Computed values

DFT (r2SCAN) gives the (111) surface plane of B2 MnNi (terminated by half a plane of Ni over Mn) a Δz of surface Ni (positive away from the slab center) of -0.30 Å.

DFT (r2SCAN) gives the (100) surface plane of monoclinic Ba2Ga3Pd2 (space group C2/m) (terminated by half a plane of Ga over Pd) a Δz of surface Ga (positive away from the slab center) of -0.60 Å.

DFT (r2SCAN) gives the (20-1) surface plane of monoclinic NiS4V2 (space group C2/m) (terminated by S over VS) a Δz of surface S (positive away from the slab center) of 0.09 Å.

DFT (r2SCAN) predicts that the (100) surface plane of monoclinic AgF11PdZr2 (space group C2/m) (terminated by F over F and 2 F) has a Δz of surface F (positive away from the slab center) of -0.09 Å.

DFT (r2SCAN) predicts that the (011) surface plane of triclinic I4K2O20U3 (space group P-1) (terminated by K over O) has a Δz of surface K (positive away from the slab center) of -0.30 Å.

DFT (r2SCAN) predicts that the (001) surface plane of tetragonal AsCuMg (space group P4/nmm) (terminated by Mg over As) has a Δz of surface Mg (positive away from the slab center) of -0.14 Å.

r²SCAN+rVV10 predicts that the (001) surface plane of triclinic C12H8Cl2CoN4S2 (space group P-1) (terminated by Cl over Cl, H and C) has a Δz of surface Cl (positive away from the slab center) of -0.12 Å.

DFT (r2SCAN) predicts that the (110) surface of CaMgSnO4 (space group Imma) (ending in half a plane of Ca over 2 O) has a Δz of surface Ca (positive away from the slab center) of -0.45 Å.

DFT (r2SCAN) predicts that the (10-11) surface plane of hexagonal La5Sn3 (space group P6_3/mcm) (terminated by La over Sn) has a Δz of surface La (positive away from the slab center) of -0.28 Å.

DFT (r2SCAN) gives the (010) surface plane of orthorhombic Si2Zr (space group Fddd) (terminated by Si over Zr) a Δz of surface Si (positive away from the slab center) of -0.32 Å.

DFT (r2SCAN) gives the (1-10) surface plane of triclinic CuLu3O6 (space group P-1) (terminated by O over O and O) a Δz of surface O (positive away from the slab center) of -0.01 Å.

DFT (r2SCAN) predicts that the (110) surface of Ba2NiReO6 (space group Fm-3m) (ending in 2 O over Ba2NiReO2) has a Δz of surface O (positive away from the slab center) of -0.13 Å.